DFT results

HSE06 hybrid DFT gives the (110) surface of K2AuBi in Cmcm (ending in K over Bi, from the bulk band edges) an EA of 1.6 eV. r²SCAN with HSE06 band edges gives a Sr_K center in KAsF6 in R-3m an unpaired-electron count n_unp at a net charge of +1 of 0.00, an unpaired-electron count n_unp at a net charge of 0 of 1 and an unpaired-electron count n_unp at a net charge of -1 of 0.00. HSE06 hybrid DFT predicts that Sc on Hf's site next to Ta on Hf's site in HfZrO4 in Pc (an ordered alloy) (remark: some electrons of Sc_Hf–Ta_Hf(-4) may be the host's own; some electrons of Ta_Hf(-3) may be the host's own) has an Eb for (Sc_Hf-Ta_Hf)′′′′ formed from Sc_Hf′ + Ta_Hf′′′ (> 0 is attractive) of -0.24 eV. r²SCAN+U gives a (112)-oriented Ba3CrO5 surface in I4/mcm (terminated by half a plane of Ba, with O beneath, from the bulk band edges) an ionization potential of 1.9 eV.